Computed values

With r2SCAN meta-GGA, we obtain for hexagonal Zr3Ni2PdZn3 (space group P-62m) a plasma energy of 3.66 eV, an RMS Fermi velocity of 3.57 ×10⁵ m/s, a product of resistivity and mean free path of 13.8 ×10⁻¹⁶ Ω m², a lowest plasma frequency ω_p of 3.02 eV, an ω_p,max of 4.67 eV and a resistivity scaling figure of merit ρλ for the best axis of 8.90 ×10⁻¹⁶ Ω m².
Calculations on orthorhombic La3Ir2Cu3 (space group Cmcm) with r2SCAN meta-GGA yield a plasma energy of 1.92 eV, an RMS Fermi velocity of 2.36 ×10⁵ m/s, a product of resistivity and mean free path of 35.4 ×10⁻¹⁶ Ω m², a lowest plasma frequency ω_p of 1.76 eV, an ω_p,max of 2.09 eV and a resistivity scaling figure of merit ρλ for the best axis of 29.4 ×10⁻¹⁶ Ω m².
With r2SCAN meta-GGA, we obtain for orthorhombic SrCu3Ga (space group Imma) a plasma energy of 3.46 eV, an RMS Fermi velocity of 4.47 ×10⁵ m/s, a product of resistivity and mean free path of 20.3 ×10⁻¹⁶ Ω m², a lowest plasma frequency ω_p of 3.17 eV, an ω_p,max of 3.67 eV and a resistivity scaling figure of merit ρλ for the best axis of 18.4 ×10⁻¹⁶ Ω m².
With r2SCAN meta-GGA, we obtain for tetragonal Ca2Cu2Ag (space group P4/mbm) a plasma energy of 4.63 eV, an RMS Fermi velocity of 6.49 ×10⁵ m/s, a product of resistivity and mean free path of 16.1 ×10⁻¹⁶ Ω m², a lowest plasma frequency ω_p of 4.61 eV, an ω_p,max of 4.67 eV and a resistivity scaling figure of merit ρλ for the best axis of 15.9 ×10⁻¹⁶ Ω m².
With r2SCAN meta-GGA, we obtain for monoclinic CaIn3Ga (space group C2/m) a plasma energy of 5.08 eV, an RMS Fermi velocity of 8.29 ×10⁵ m/s, a product of resistivity and mean free path of 17.0 ×10⁻¹⁶ Ω m², a lowest plasma frequency ω_p of 3.45 eV, an ω_p,max of 6.07 eV and a resistivity scaling figure of merit ρλ for the best axis of 12.7 ×10⁻¹⁶ Ω m².
With r2SCAN meta-GGA, we obtain for tetragonal TiNb5Ru10B4 (space group P4/m) a plasma energy of 2.75 eV, an RMS Fermi velocity of 3.98 ×10⁵ m/s, a product of resistivity and mean free path of 28.3 ×10⁻¹⁶ Ω m², a lowest plasma frequency ω_p of 1.40 eV, an ω_p,max of 4.34 eV and a resistivity scaling figure of merit ρλ for the best axis of 12.7 ×10⁻¹⁶ Ω m².
Calculations on orthorhombic GdPu2H8 (space group Immm) with r2SCAN meta-GGA yield a plasma energy of 1.04 eV, an RMS Fermi velocity of 1.14 ×10⁵ m/s, a product of resistivity and mean free path of 60.4 ×10⁻¹⁶ Ω m², a lowest plasma frequency ω_p of 0.09 eV, an ω_p,max of 1.38 eV and a resistivity scaling figure of merit ρλ for the best axis of 38.6 ×10⁻¹⁶ Ω m².
With r2SCAN meta-GGA, we obtain for La2RuZnC (space group P4/mmm) a plasma energy of 3.86 eV, an RMS Fermi velocity of 5.47 ×10⁵ m/s, a product of resistivity and mean free path of 19.1 ×10⁻¹⁶ Ω m², a lowest plasma frequency ω_p of 3.77 eV, an ω_p,max of 4.04 eV and a resistivity scaling figure of merit ρλ for the best axis of 18.8 ×10⁻¹⁶ Ω m².
With r2SCAN meta-GGA, we obtain for hexagonal Ti9W4Co (space group P63/mmc) a plasma energy of 1.94 eV, an RMS Fermi velocity of 1.52 ×10⁵ m/s, a product of resistivity and mean free path of 21.8 ×10⁻¹⁶ Ω m², a lowest plasma frequency ω_p of 1.51 eV, an ω_p,max of 2.60 eV and a resistivity scaling figure of merit ρλ for the best axis of 12.8 ×10⁻¹⁶ Ω m².
With r²SCAN+rVV10, we obtain for Sr2RhBiN (space group P4/mmm) a plasma energy of 3.72 eV, an RMS Fermi velocity of 4.89 ×10⁵ m/s, a product of resistivity and mean free path of 20.5 ×10⁻¹⁶ Ω m², a lowest plasma frequency ω_p of 2.75 eV, an ω_p,max of 5.13 eV and a resistivity scaling figure of merit ρλ for the best axis of 11.8 ×10⁻¹⁶ Ω m².
With r2SCAN meta-GGA, we obtain for cubic Ta6PtIn (space group Pm-3) a plasma energy of 3.40 eV, an RMS Fermi velocity of 2.44 ×10⁵ m/s and a product of resistivity and mean free path of 12.4 ×10⁻¹⁶ Ω m².
Calculations on CuMgIn4S8 (space group R3m) with r2SCAN meta-GGA yield a plasma energy of 1.23 eV, an RMS Fermi velocity of 1.92 ×10⁵ m/s, a product of resistivity and mean free path of 68.3 ×10⁻¹⁶ Ω m², a lowest plasma frequency ω_p of 1.14 eV, an ω_p,max of 1.27 eV and a resistivity scaling figure of merit ρλ for the best axis of 64.7 ×10⁻¹⁶ Ω m².